| crystal | symmetry | method | mean Bader basin volume (Cs) [Å³] | mean Bader basin volume (Tl) [Å³] | mean Bader basin volume (U) [Å³] | mean Bader basin volume (Cl) [Å³] |
|---|---|---|---|---|---|---|
| orthorhombic Cl6 Cs2 Tl1 U1 | Pmmn | r2SCAN+U | 41.1 | 32.4 | 21.5 | 36.2 |